Calculated properties

formula  space group  case  functional  surface energy [J/m²]
Cu12Al  Im-3  (110) surface  DFT-r2SCAN  1.66